First-principles data

DFT (r2SCAN) predicts that monoclinic ScGa2AlO6 (C2/c) has a band gap Eg neglecting spin-orbit coupling (r2SCAN) of 3.89 eV.

DFT (r2SCAN) predicts that rhombohedral K2ZrTe3O12 (R-3m) has a band gap Eg neglecting spin-orbit coupling (r2SCAN) of 2.53 eV.

DFT (r2SCAN) predicts that orthorhombic Cs2TiP2 (Ibam) has a band gap Eg neglecting spin-orbit coupling (r2SCAN) of 0.62 eV.

DFT (r2SCAN) gives rhombohedral RaTi(BO3)2 (R-3m) a band gap Eg neglecting spin-orbit coupling (r2SCAN) of 2.57 eV.